formula	method	largest atomic moment [μB]	magnetisation [T]	size of the spin polarisation at Fermi level [%]
full-Heusler Fe2VSi	DFT (r2SCAN)	1.45	0.00	0.00